We ran GGA-PBEsol on NiPdSi₂ [Pmc2₁, #26] and found that its electronic density of states near the Fermi level (within about 0.2 eV) is 0.261 states/eV per atom.